free-standing Hf0.5Zr0.5O2 slab (parent phase: tetragonal P42/nmc, orientation: (110), cation layers: 6), indexed on a 3.6 × 3.6 × 5.2 Å cell, Hf and Zr in alternate planes, at +3% biaxial strain, bare, held to its symmetry / one-shot HSE06 on r2SCAN+rVV10 orbitals and geometries (remark: this method missed its lab check; keeps its phase only while its symmetry is held; the k-mesh can miss a band edge) / ionisation energy (from the bulk band edge, mean of both faces): 8.58 eV
free-standing (100) slab of polar orthorhombic (Pca21) ZrO2 with 8 cation layers, polar axis c, with 2 H2O taken up on each face per 26 Å² cell / r2SCAN+rVV10 (remark: not checked against measurements; sensitive to the arrangement of H; the k-mesh can miss a band edge) / ionisation energy (mean of both faces): 6.37 eV / electron affinity (mean of both faces): 1.88 eV / calculated band gap (counting any surface states): 4.49 eV